{"compound": "CoNi2Sn4", "space_group": "R-3m", "system": "Mn substituting for Ni, 1 in 8", "method": "DFT-HSE06", "density of electronic states g(E) within roughly 0.4 eV on either side of the Fermi level [states/eV per atom]": 0.325, "spin polarisation near the Fermi level [%]": -10.20, "largest atomic spin magnetic moment [Bohr magnetons]": 3.847}
{"compound": "niobium(II) oxide", "space_group": "Pm-3m", "method": "rev-vdW-DF2", "density of electronic states g(E) within roughly 0.4 eV on either side of the Fermi level [states/eV per atom]": 0.420}
{"compound": "Sn8As6SeS", "space_group": "Immm", "method": "DFT-r2SCAN", "density of electronic states g(E) within roughly 0.4 eV on either side of the Fermi level [states/eV per atom]": 0.408, "energy relative to the composition-weighted average of Sn4As3S and Sn4As3Se in their Cmmm forms [meV atom⁻¹]": 0.960}
{"compound": "ordered PdIn0.75Al0.25", "space_group": "R3", "system": "neutral N interstitial (N_i), 32-atom supercell", "method": "DFT-PBEsol", "remark": "doubtful", "density of electronic states g(E) within roughly 0.4 eV on either side of the Fermi level [states/eV per atom]": 0.265}
{"compound": "Cu3SbTe2Se2", "space_group": "C2", "method": "SG4", "density of electronic states g(E) within roughly 0.4 eV on either side of the Fermi level [states/eV per atom]": 0.398}
{"compound": "NbWSiC3", "space_group": "P3m1", "system": "neutral Nb on the Si site (Nb_Si), 24-atom supercell", "method": "DFT-PBEsol", "remark": "doubtful: the average over energy may be far from the value at the Fermi level itself, and can even change the other way", "density of electronic states g(E) within roughly 0.4 eV on either side of the Fermi level [states/eV per atom]": 0.419}
{"compound": "Ba3Rh3CuIr2Sn6", "space_group": "F222", "method": "r²SCAN+SOC", "density of electronic states g(E) within roughly 0.4 eV on either side of the Fermi level [states/eV per atom]": 0.499}
{"compound": "Ni9Zn2Sb", "space_group": "P4/mmm", "system": "As-on-Sb substitution (As_Sb), 1 out of 4", "method": "optPBE-vdW", "density of electronic states g(E) within roughly 0.4 eV on either side of the Fermi level [states/eV per atom]": 1.047, "spin polarisation near the Fermi level [%]": -26.48, "total spin magnetic moment of the cell [Bohr magnetons]": 9.134, "largest atomic spin magnetic moment [Bohr magnetons]": 0.404}
{"compound": "chromium gallium carbide MAX phase", "system": "Ge-on-C substitution (Ge_C), 1 out of 8", "method": "DFT-PBEsol", "density of electronic states g(E) within roughly 0.4 eV on either side of the Fermi level [states/eV per atom]": 0.837, "spin polarisation near the Fermi level [%]": 3.70, "total spin magnetic moment of the cell [Bohr magnetons]": 1.746, "largest atomic spin magnetic moment [Bohr magnetons]": 0.760}
{"compound": "GaAl3PSb3", "space_group": "R3m", "method": "DFT-r2SCAN", "density of electronic states g(E) within roughly 0.4 eV on either side of the Fermi level [states/eV per atom]": 0.048}
{"compound": "TiNbGaC", "space_group": "P63mc", "system": "neutral Ga self-interstitial (Ga_i), 32-atom supercell", "method": "DFT-PBEsol", "density of electronic states g(E) within roughly 0.4 eV on either side of the Fermi level [states/eV per atom]": 0.371}
{"compound": "Pd2Ni3", "space_group": "Pm", "method": "HISS", "remark": "doubtful: the cells may be in different spin or electronic states, so their differences needn't come from the stated change", "density of electronic states g(E) within roughly 0.4 eV on either side of the Fermi level [states/eV per atom]": 0.276, "spin polarisation near the Fermi level [%]": -24.55, "largest atomic spin magnetic moment [Bohr magnetons]": 1.390}